DFT results

Q: What does r2SCAN+rVV10 give for triclinic C10H10F3NO7 (#2)?
A: The electron effective mass is 18.00 electron masses.

Task: estimate the r²SCAN result for triclinic CsPrC2O6 (#2).
Answer: electron effective mass 2.10 electron masses

Task: estimate the r²SCAN result for monoclinic Rb2Cs2P2O7 (#12).
Answer: electron effective mass 0.45 electron masses

Task: estimate the r2SCAN+U result for orthorhombic lutetium manganite.
Answer: electron effective mass 1.50 electron masses

Q: What does r2SCAN+U give for orthorhombic Mn3O2F4 (#31)?
A: The electron effective mass is 1.40 electron masses.

Task: estimate the r2SCAN+rVV10 result for monoclinic NpBiLi2Te4 (#10).
Answer: electron effective mass 0.34 electron masses

Task: estimate the r²SCAN result for CsNa2Li4B7O14 (P-1).
Answer: electron effective mass 0.72 electron masses

Task: estimate the r²SCAN result for monoclinic barium gadolinium tantalate (Ba2GdTaO6) (#12).
Answer: electron effective mass 0.68 electron masses

Task: estimate the r2SCAN+rVV10 result for K3Nd3P4S16 (C2/c).
Answer: electron effective mass 4.00 electron masses

Q: What does r2SCAN+rVV10 give for monoclinic Ag5NaBr6 (#12)?
A: The electron effective mass is 0.24 electron masses.

Q: What does r2SCAN+U+rVV10 give for trigonal VBiTlCl6 (#163)?
A: The electron effective mass is 2.70 electron masses.

Q: What does r2SCAN+U give for triclinic NiAsO3 (#1)?
A: The electron effective mass is 3.70 electron masses.

Task: estimate the r2SCAN+U+rVV10 result for rhombohedral Co2CsAsBr8 (#148).
Answer: electron effective mass 11.00 electron masses

Task: estimate the r²SCAN result for triclinic Mo3KCsO10 (#2).
Answer: electron effective mass 17.00 electron masses

Task: estimate the r²SCAN result for KNpF8 (P4/nmm).
Answer: electron effective mass 38.00 electron masses

Q: What does r2SCAN+rVV10 give for Ba2Ag2SbAs (P-6m2)?
A: The electron effective mass is 0.09 electron masses.

Q: What does r2SCAN+U+rVV10 give for FrTlMnCl4 (P21/m)?
A: The electron effective mass is 0.90 electron masses.

Q: What does r²SCAN give for monoclinic CsH5P2O6 (#15)?
A: The electron effective mass is 1.20 electron masses.

Task: estimate the r²SCAN result for Rb2SrV4O12 (P4/nbm).
Answer: electron effective mass 4.80 electron masses

Q: What does r2SCAN+rVV10 give for monoclinic TaCsI6 (#15)?
A: The electron effective mass is 1.90 electron masses.

Q: What does r2SCAN+rVV10 give for monoclinic NpAgBr5 (#15)?
A: The electron effective mass is 18.00 electron masses.

Q: What does r2SCAN+U give for PbCrSbO6 (P-31c)?
A: The electron effective mass is 0.26 electron masses.

Task: estimate the r2SCAN+rVV10 result for trigonal ordered MoSe0.5S1.5 (#156).
Answer: electron effective mass 0.67 electron masses

Q: What does r²SCAN give for orthorhombic ScZnTlF6 (#74)?
A: The electron effective mass is 1.70 electron masses.